First-principles data

optB88-vdW gives CoPtAuAgSn4 (Cm) a density of states within about 0.2 eV of the Fermi level of 0.546 states/eV per atom. LDA predicts that ZrHfSnTe6 (No. 156) has a density of states within about 0.2 eV of the Fermi level of 0.361 states/eV per atom. HISS gives La2Au6Tl (No. 164) a density of states within about 0.2 eV of the Fermi level of 0.357 states/eV per atom. r2SCAN predicts that SrCoSb (P63/mmc) (on the lattice of SrPdSb) has a density of states within about 0.2 eV of the Fermi level of 1.350 states/eV per atom, a spin polarisation near the Fermi level of -90.20 % and a largest spin moment on one atom of 1.827 μB. rMS-RPBEl predicts that CuGePS (R3m) (+4.5% shear strain between [0001] and [1-100]) has a density of states within about 0.2 eV of the Fermi level of 0.046 states/eV per atom. WC predicts that Mg3In2Ge3 (No. 71) has a density of states within about 0.2 eV of the Fermi level of 0.394 states/eV per atom. r2SCAN gives copper stannate (CuSnO3) (No. 148) a density of states within about 0.2 eV of the Fermi level of 0.604 states/eV per atom, a spin polarisation near the Fermi level of -100 % and a largest spin moment on one atom of 0.659 μB. PBEsol gives Ir2SnPb7 (No. 8) a density of states within about 0.2 eV of the Fermi level of 0.427 states/eV per atom. MS2 gives Fe2Pt7 (No. 162) (ε = +1.5% along [0001], all other strain components zero) a density of states within about 0.2 eV of the Fermi level of 0.835 states/eV per atom, a spin polarisation near the Fermi level of -22.18 % and a largest spin moment on one atom of 3.263 μB. r2SCAN predicts that Ti5In3 (No. 65) has a density of states within about 0.2 eV of the Fermi level of 1.076 states/eV per atom. PBEsol+SOC predicts that W4AuGeC2 (No. 187) has a density of states within about 0.2 eV of the Fermi level of 0.570 states/eV per atom. r2SCAN predicts that MnNiGe (No. 194) has a density of states within about 0.2 eV of the Fermi level of 0.539 states/eV per atom, a spin polarisation near the Fermi level of -32.40 % and a largest spin moment on one atom of 3.839 μB. LDA predicts that ZrPd5Ga (No. 123) (ε_[001] = +2%, uniaxial) has a density of states within about 0.2 eV of the Fermi level of 0.187 states/eV per atom. r2SCAN predicts that Hf4Mo (No. 166) has a density of states within about 0.2 eV of the Fermi level of 0.780 states/eV per atom. r2SCAN+SOC predicts that SrCu3Al2 (P6/mmm) has a density of states within about 0.2 eV of the Fermi level of 0.511 states/eV per atom. r2SCAN+SOC gives Fe2CrCSn (No. 123) a density of states within about 0.2 eV of the Fermi level of 0.663 states/eV per atom, a largest spin moment on one atom of 1.757 μB and a largest orbital moment on one atom, in size of 0.029 μB. PBEsol gives MnCo2B4 (No. 71) a density of states within about 0.2 eV of the Fermi level of 0.404 states/eV per atom, a spin polarisation near the Fermi level of 40.58 %, a largest spin moment on one atom of 1.475 μB, a magnetocrystalline anisotropy (positive for an easy axis) of 0.004 meV/atom, a magnetocrystalline anisotropy per volume (positive for an easy axis) of 0.093 MJ/m³ and an orbital moment of the most magnetic element of -0.019 μB. HSE06 predicts that SrAgAl (P-62m) has a density of states within about 0.2 eV of the Fermi level of 0.467 states/eV per atom. PBEsol predicts that bcc niobium has a density of states within about 0.2 eV of the Fermi level of 1.520 states/eV per atom and a mean Fermi velocity of 5.637 10⁵ m/s. r2SCAN gives CaLaSn4 (No. 216) (remark: doubtful) a density of states within about 0.2 eV of the Fermi level of 0.644 states/eV per atom. r2SCAN+SOC predicts that iridium oxide (IrO2) (No. 136) has a density of states within about 0.2 eV of the Fermi level of 0.455 states/eV per atom. PBEsol gives Fe5Ga (P4/mmm) a density of states within about 0.2 eV of the Fermi level of 1.160 states/eV per atom, a spin polarisation near the Fermi level of -9.03 %, a shear modulus (Hill average) of 75.22 GPa, a Young's modulus (Hill average) of 193.3 GPa, an elastic constant C11 of 186.6 GPa and an elastic constant C12 of 99.97 GPa. PBEsol gives Au2GaPb2 (No. 36) (ε_[100] = -1.5%, uniaxial) a density of states within about 0.2 eV of the Fermi level of 0.310 states/eV per atom, an energy relative to the unstrained cell of 0.959 meV/atom and a uniaxial stress, positive in tension of -0.850 GPa. LDA gives Ti2CrRh (No. 123) a density of states within about 0.2 eV of the Fermi level of 0.781 states/eV per atom and a mean Fermi velocity of 3.130 10⁵ m/s.